compound, system, method, result
diamond cubic elemental silicon, "Mn in an interstitial position, charge 0, spin 3/2, about C3v symmetry, nucleus: Si with 4 Si at 2.32 to 2.35 Å, 4.8 Å from the atom with the most spin", HSE06, local spin population from Voronoi analysis 0.006 electrons; integrated s spin density inside the atomic PAW sphere 0.003 electrons; l = 1 component of the spin population in the atom's PAW sphere 0.007 electrons; Nd↑ − Nd↓ in the atom's PAW sphere -0.001 electrons
4H-carborundum, "O-on-C substitution, 4H polytype, charge +1, spin 1/2, on the hexagonal site of C, about Cs symmetry, nucleus: Si with 4 C at 1.87 to 1.89 Å, 2.89 Å from the atom with the most spin, mean of 2 alike", PBEsol on HSE06 geometries, local spin population from Voronoi analysis 0.027 electrons
β-trisilicon tetranitride, "Ge–vacancy defect pair (Ge_{Si}–V_{Si}), charge -1, spin 1/2, about C1 symmetry, nucleus: Si with 4 N at 1.69 to 1.74 Å, 1.69 Å from the atom with the most spin", r2SCAN on HSE06 geometries, local spin population from Voronoi analysis 0.007 electrons
monoclinic hafnium(IV) oxide, "F–F defect pair (F_{O}–Fᵢ), charge -1, spin 1/2, on the O site with 3 Hf at a mean 2.08 Å, about C1 symmetry, nucleus: Hf with 7 O at 2.05 to 2.26 Å, 3.42 Å from the atom with the most spin", HSE06, local spin population from Voronoi analysis 0.015 electrons; integrated s spin density inside the atomic PAW sphere 0.001 electrons; Nd↑ − Nd↓ in the atom's PAW sphere 0.015 electrons
alpha-quartz silicon(IV) oxide, "C–N defect pair (C_{Si}–N_{O}), charge 0, spin 1/2, about C1 symmetry, nucleus: Si with 4 O at 1.61 to 1.64 Å, 3.62 Å from the atom with the most spin", HSE06, local spin population from Voronoi analysis 0.002 electrons; l = 1 component of the spin population in the atom's PAW sphere 0.001 electrons; Nd↑ − Nd↓ in the atom's PAW sphere 0.001 electrons